DFT results

## monoclinic Mo3Ge4Si2 [C2/m]
GGA-PBEsol results
density of states within about 0.4 eV of the Fermi level: 0.203 states/eV per atom

## orthorhombic ruthenium diboride
optB88-vdW results
density of states within about 0.4 eV of the Fermi level: 0.255 states/eV per atom

## Zr2CoPt3Si4 [P-4m2]
r2SCAN meta-GGA results
density of states within about 0.4 eV of the Fermi level: 0.252 states/eV per atom
spin polarisation near the Fermi level: 23.94 %

## cubic perovskite BaNbO3, lithium atom occupying a niobium lattice site (Li_Nb), sublattice concentration 1/8
HISS results
remark: doubtful
density of states within about 0.4 eV of the Fermi level: 0.109 states/eV per atom

## HfFe6Ga6 [Immm], neutral Hf-on-Ga antisite (site 1 of 3), 26-atom cell
GGA-PBEsol results
density of states within about 0.4 eV of the Fermi level: 0.600 states/eV per atom
spin polarisation near the Fermi level: -30.94 %
net spin moment of the cell: 19.36 μB
largest spin moment on one atom: 1.829 μB

## cubic Co2AlGe [Fm-3m]
r2SCAN meta-GGA results
density of states within about 0.4 eV of the Fermi level: 0.307 states/eV per atom
spin polarisation near the Fermi level: 37.19 %
largest spin moment on one atom: 0.802 μB

## pyrite-type palladium diselenide, lutetium atom occupying a palladium lattice site (Lu_Pd), sublattice concentration 1/8
DFT-LDA results
density of states within about 0.4 eV of the Fermi level: 0.572 states/eV per atom

## La2Rh3PtP4 [C222], neutral La vacancy, 30-atom cell
GGA-PBEsol results
density of states within about 0.4 eV of the Fermi level: 0.558 states/eV per atom

## Nb5Si2P [Fmmm], Ge substituting for Si, 1 in 8
r2SCAN+rVV10 results
density of states within about 0.4 eV of the Fermi level: 0.485 states/eV per atom

## monoclinic Lu4Co2Sn5 [C2/m]
r2SCAN meta-GGA results
density of states within about 0.4 eV of the Fermi level: 0.541 states/eV per atom

## orthorhombic HfTi4Mo3Si8 [Pmm2]
HISS results
density of states within about 0.4 eV of the Fermi level: 0.339 states/eV per atom

## tetragonal Ni3Cu [P4/mmm]
DFT-LDA results
density of states within about 0.4 eV of the Fermi level: 1.347 states/eV per atom
spin polarisation near the Fermi level: -50.08 %
largest spin moment on one atom: 0.566 μB

## orthorhombic VRh2 [Pnma]
r2SCAN+SOC results
density of states within about 0.4 eV of the Fermi level: 0.867 states/eV per atom

## tetragonal In4BiTe3 [I4/mmm], neutral tellurium on the bismuth site (Te_Bi), 32-atom simulation cell
r2SCAN+SOC results
density of states within about 0.4 eV of the Fermi level: 0.378 states/eV per atom

## monoclinic NbWS2Se2 [Cm], neutral copper interstitial defect (Cu_i), 24-atom simulation cell
HSE06+D3(BJ) results
density of states within about 0.4 eV of the Fermi level: 0.254 states/eV per atom

## B2 neptunium monotelluride, bromine atom occupying a tellurium lattice site (Br_Te), sublattice concentration 1/16
GGA-PBEsol results
density of states within about 0.4 eV of the Fermi level: 2.921 states/eV per atom
spin polarisation near the Fermi level: 88.50 %
net spin moment of the cell: 77.25 μB
largest spin moment on one atom: 4.125 μB